| crystal | symmetry | case | method | remark | result |
|---|---|---|---|---|---|
| tetragonal Sr₂Pd₄As₃ | No. 119 | - | HSE | doubtful: it includes the strain energy of another functional's geometry | formation energy from the elements -0.97 eV atom⁻¹ |
| orthorhombic Mo₂RhNi | No. 47 | - | r²SCAN+rVV10 | - | formation energy from the elements -0.07 eV atom⁻¹ |
| tetragonal Pt₄GaSn | No. 123 | - | r²SCAN | - | density of states N(E) averaged over approximately EF ± 0.2 eV 0.337 states/eV per atom |
| tetragonal CuAl₇ | No. 123 | neutral antisite Cu on the Al sublattice (site 4 of 4), 32 atoms per supercell | r²SCAN | - | density of states N(E) averaged over approximately EF ± 0.4 eV 0.342 states/eV per atom |
| tetragonal Rb₂MgMnF₆ | No. 123 | Mg-site Ag, on 1 of 4 sublattice sites | DD-r²SCANH | not the ground state | theoretical maximum bandgap in the neighbourhood of the Fermi energy 5.345 eV; theoretical electronic gap between occupied and empty levels 1.418 eV; total spin moment ms of the cell 19 Bohr magnetons; max. atomic spin moment ms 4.314 Bohr magnetons |
| monoclinic MgZn₂O₃ | No. 11 | Zn-site Li (site 2 of 2), on 1 of 8 sublattice sites | GGA-PBEsol | - | substitution energy E_sub -0.01 eV |
| cubic Zr₆AuGa | No. 200 | neutral antisite Zr on the Au sublattice, 32-atom supercell, elemental reference states | r²SCAN+D3(BJ)-ATM | - | defect formation enthalpy ΔHf 2.84 eV |
| NaHSe | Ama2 | - | PET-OMAD-S (machine-learned potential) | - | bulk modulus B 12 GPa |